Calculated properties

## ν-dysprosium borate
r²SCAN results
remark: 4f levels left out
computed band gap: 6.13 eV

## chalcopyrite copper aluminum disulfide in I4̄2d
r²SCAN results
κL along the highest-κ direction at room temperature (r2SCAN, BTE): 7.13 W/m-K
κL (avg., isotopically pure, 300 K, r2SCAN-BTE): 7.08 W/m-K
r2SCAN BTE 4ph share of heat-carrying phonon scattering at room temperature: 14.2 %
cutoff MFP giving half of the total lattice thermal conductivity at room temperature by the BTE with the r2SCAN meta-GGA: 318.9 nm
a-axis lattice thermal conductivity at room temperature (r2SCAN, phonon BTE): 7.13 W/m-K
lattice thermal conductivity along the b axis at room temperature (BTE, r2SCAN): 7.13 W/m-K